Calculated properties

aqueous-phase reaction of Zn(OH)(OIn(OH)2(H2O))(H2O)2 with H2O2 to give Zn(OH)(OOH)(H2O)2 and In(OH)3(H2O), undissociated species, c = 1 mol/L, pure H2O as implicit solvent only
functional: r2SCAN-D4/SMD//B3LYP-D4
remark: checked against only a few measurements
change in Gibbs energy on reaction at 25 °C: 65.6 kJ/mol

amorphous In-Ga-Zn-O (In:Ga:Zn = 3:1:1), Zn atom (bonded to 4 O; 2.78 Å from the defect) at interstitial H (charge -1; as a hydroxyl; nearest metals In at 2.5 Å, In at 2.6 Å, In at 2.7 Å, Zn at 2.8 Å and In at 2.8 Å)
functional: HSE06 on r2SCAN geometries
remark: such values missed their lab check; a learned potential made the glass; metals trap two of the electrons, and in HSE06 such forms are almost never as stable as charge +1; includes a lasting rearrangement of the glass
nuclear quadrupole coupling constant C_Q of ⁶⁷Zn: 31.0 MHz

Te + Ta system (two neutral atoms in free space), lowest-energy electronic solution found, classical scattering integral over the repulsive part of the pair potential, energy as E_CM
functional: scalar-relativistic Hartree-Fock
remark: not checked against measurements
σ_m at 100 eV: 5.89 Å²
σ_m at 300 eV: 3.73 Å²
σ_m at 1000 eV: 2.10 Å²
σ_m at 3000 eV: 1.18 Å²

amorphous In-Ga-Zn-O (In:Ga:Zn = 1:2:1), In atom (with a share of the trapped electrons; neighbours O at 2.14, 2.17, 2.28, 2.37 and 2.40 Å; nearest metal In at 2.81 Å; 2.97 Å from the defect) at interstitial H (charge -1; as a hydroxyl; nearest metals Zn at 2.3 Å, Zn at 2.4 Å, Ga at 2.5 Å, In at 2.7 Å and In at 3.0 Å)
functional: HSE06 ΔSCF on r2SCAN geometries
remark: not checked against measurements; a learned potential made the glass; metals trap two of the electrons, and in HSE06 such forms are almost never as stable as charge +1; without the cell's charged background, about 0.2 eV higher per unit of positive charge
In 3d BE shift vs. mean In BE of the defect-free film: -0.63 eV

Y-O bond breaking by H3PO4(aq) in Y2O3 modeled as an Y(OH)F(H2O)-OY(OH)2(H2O) cluster, 3 added explicit waters, c(etchant) = 1 mol/L, via initial addition of the new group to the metal
functional: r2SCAN-D4/SMD//B3LYP-D4
remark: this method missed its lab check; the change with temperature is unreliable; the vibrations don't confirm a saddle; the metal has fewer neighbors than in many solids, so may react far more easily than its film; the metal may hold too few waters; ωB97M-V's barriers on metals are below measured ones; forms with a further bridge, which can be much lower, were left out
per-bond log10 TST rate (rate in s⁻¹) for 1 M etchant at T = 80 °C: 8.6
per-bond log10 TST rate (rate in s⁻¹) for 1 M etchant at T = 160 °C: 9.5

Cl + As system (two neutral atoms in free space), lowest electronic state found, head-on collision, vs. center-of-mass energy
functional: scalar-relativistic ωB97M-V
remark: not checked against measurements
minimum approach distance at an energy of 1 eV: 1.666 angstrom
minimum approach distance at an energy of 3 eV: 1.600 angstrom
minimum approach distance at an energy of 10 eV: 1.456 angstrom
minimum approach distance at an energy of 30 eV: 1.261 angstrom
minimum approach distance at an energy of 100 eV: 0.992 angstrom
minimum approach distance at an energy of 300 eV: 0.735 angstrom

the gas-phase dissociative electron attachment e⁻ + AlCl(OH) → AlCl + OH⁻
functional: r2SCAN-D4//ωB97X-D3(BJ)
remark: not checked against measurements
thermochemical threshold at 0 K: 2.01 eV

the reaction SiH* → H* + Si* on Si-terminated hexagonal MoSi2(10-11)
functional: r2SCAN+rVV10//rev-vdW-DF2
remark: the same calculation in rev-vdW-DF2 missed its lab check
activation energy from the adsorbed reactant: 0.70 eV

unsupported (111) nanosheet comprising 2 cationic layers of m-HfO2 (P21/c), zero adsorbate coverage
functional: one-shot HSE06 on r2SCAN+rVV10 orbitals and geometries
remark: not checked against measurements; the k-mesh can miss a band edge
average ionization potential of the two surfaces: 7.92 eV
E_vac − E_CBM averaged over both faces: 2.10 eV
calculated band gap (counting any surface states): 5.82 eV

amorphous SiO2 with a methylated surface, used as a model of SiOCH, having 2.8 Si-CH3 and 1.4 OH per square nanometer, reaction O-H* + Ru(PhEt)(Et-chd) → O-Ru(Et-chd)(PhEt·H)* (Ru(PhEt)(Et-chd) = (1-ethyl-1,4-cyclohexadiene)(ethylbenzene)ruthenium), 1.45 nm² periodic slab, gas held at 10 Pa
functional: transition-state theory on HSE06-D3(BJ)//r2SCAN+rVV10
remark: r2SCAN+rVV10 missed its lab check on sticking probabilities; a lower path may exist; one patch of a glass that a learned potential made; the product can fall back, so it assumes a further step that takes 1 s; the slab may have a lower form; with estimated vibrations
log10 of the net rate per site in s⁻¹ at 150 °C, ignoring competing reactions: -13.8
log10 of the net rate per site in s⁻¹ at 250 °C, ignoring competing reactions: -14.3
log10 of the net rate per site in s⁻¹ at 350 °C, ignoring competing reactions: -14.6
log10 of the net rate per site in s⁻¹ at 450 °C, ignoring competing reactions: -14.8

reaction Ru(acac)* + O* → Ru(CH3C(O)CHC(CH2)O)* + OH* on Ru(0001), acac: acetylacetonate
functional: harmonic transition-state theory on rev-vdW-DF2
remark: this method missed its lab check on barriers
log10 of the forward rate constant in s⁻¹ at 200 °C, per site at unit coverages: -0.7
log10 of the forward rate constant in s⁻¹ at 300 °C, per site at unit coverages: 1.6
log10 of the forward rate constant in s⁻¹ at 400 °C, per site at unit coverages: 3.1
log10 of the reverse rate coefficient in s⁻¹ per surface site at 300 °C, for unit coverages of the reacting species: 2.0

Mo(NH)F2* → Mo(NH)F* + F* on the Mo/N-terminated β-Mo2N(001) surface
functional: rev-vdW-DF2
remark: this method missed its lab check
activation energy from the adsorbed reactant: 0.44 eV